Q: What does DFT (r2SCAN) give for the (211) facet of Cu7YO12 [Im-3] (O termination above YCu (out of YCu3), O, O and O)?
A: The work function is 5.82 eV.

Task: estimate the DFT (r2SCAN) result for the (111) surface of Sr2FeMoO6 [Fm-3m] (ending in half a plane of Fe over SrO3).
Answer: work function 3.23 eV

Q: What does DFT (r2SCAN) give for the (011) facet of SnNi2Ho6 [Immm] (Sn termination above Ho)?
A: The work function is 3.56 eV.

Q: What does r2SCAN+rVV10 give for the (111) facet of LaCa2SrTe4 [P2/m] (LaCa2SrTe4 termination above LaCa2SrTe4)?
A: The work function is 2.65 eV.

Task: estimate the DFT (r2SCAN) result for the (10-11) surface of Sc16O15 [R-3m] (ending in 3 O over 4 Sc).
Answer: work function 2.72 eV

Task: estimate the DFT (r2SCAN) result for the (111) facet of PtFe3 [Fm-3m] (Fe termination above Fe and Pt).
Answer: work function 3.66 eV

Task: estimate the DFT (r2SCAN) result for the (110) facet of Cu2Sb-type FeMnAs (MnAs termination above Fe).
Answer: work function 4.21 eV

Q: What does DFT (r2SCAN) give for the (001) facet of PtRhCo2 [P4/mmm] (RhPt termination above 2 Co)?
A: The work function is 5.07 eV.

Q: What does DFT (r2SCAN) give for the (111) facet of Au5Ca [F-43m] (Au termination above Au and Ca)?
A: The work function is 4.62 eV.

Q: What does DFT (r2SCAN) give for the (021) facet of Al5GaRh6 [Cmmm] (a half layer of Rh termination above Ga)?
A: The work function is 4.62 eV.

Task: estimate the DFT (r2SCAN) result for the (110) surface of SrMn7O12 [Im-3] (ending in 2 O over O).
Answer: work function 5.10 eV

Q: What does DFT (r2SCAN) give for the (101) facet of Zr4CN [I41md] (Zr termination above Zr2C, Zr and C)?
A: The work function is 4.06 eV.